{"compound": "rock-salt NaF", "space_group": "Fm-3m", "method": "PBEsol", "bulk modulus B0 [GPa]": 50, "lab value": "bulk modulus 46.5 GPa (NaCl structure, 298 K, adiabatic)"}
{"compound": "Al1 Na1 Si1", "space_group": "#129", "method": "PET-OMAD-S (machine-learned potential)", "bulk modulus B0 [GPa]": 38}
{"compound": "AlB2-type zirconium boride", "system": "under 10 GPa pressure", "method": "PET-OMAD-S (machine-learned potential)", "bulk modulus B0 [GPa]": 255, "lab value": "ZrB2 (P6/mmm) at ambient pressure: bulk modulus 218 GPa"}
{"compound": "Ga2 In1 P3", "space_group": "#156", "method": "PBEsol", "bulk modulus B0 [GPa]": 77}
{"compound": "Al1 N4 Sc3", "space_group": "#139", "method": "PET-OMAD-S (machine-learned potential)", "bulk modulus B0 [GPa]": 214}
{"compound": "C2 Hf2 N1 Zr1", "space_group": "#164", "method": "PET-OMAD-S (machine-learned potential)", "bulk modulus B0 [GPa]": 236}
{"compound": "Hf1 N3 Ti1 Zr1", "space_group": "#107", "method": "PET-OMat-S (machine-learned potential)", "bulk modulus B0 [GPa]": 249}
{"compound": "3C-SiC", "space_group": "F-43m", "system": "+3% uniaxial strain along [111]", "method": "PBEsol", "bulk modulus B0 [GPa]": 201, "lab value": "unstrained SiC (β (cubic), F-43m): bulk modulus 224 GPa"}
{"compound": "HfMoTi2N4", "space_group": "P4mm", "method": "SevenNet-0 (machine-learned potential)", "bulk modulus B0 [GPa]": 264}
{"compound": "cubic barium dichloride", "space_group": "#225", "method": "LDA", "bulk modulus B0 [GPa]": 39, "lab value": "BaCl2 (Pnma): bulk modulus 47.2 GPa"}
{"compound": "hcp lutecium", "method": "PET-OMAD-S (machine-learned potential)", "bulk modulus B0 [GPa]": 48, "lab value": "bulk modulus 50 GPa"}
{"compound": "Ag1 Al3 Ni1", "space_group": "#156", "method": "PBEsol", "bulk modulus B0 [GPa]": 121}
{"compound": "Cr3Si-type Ti₃Pt", "method": "PET-OMAD-S (machine-learned potential)", "bulk modulus B0 [GPa]": 151}
{"compound": "C2 Si1 Ti1", "space_group": "#160", "method": "PET-OMat-S (machine-learned potential)", "bulk modulus B0 [GPa]": 172}
{"compound": "tetragonal lead(II) titanate", "space_group": "#99", "method": "PBEsol", "bulk modulus B0 [GPa]": 73, "lab value": "bulk modulus 85.7 GPa (tetragonal perovskite, X-ray diffraction)"}
{"compound": "B1 scandium monophosphide", "method": "LDA", "bulk modulus B0 [GPa]": 110}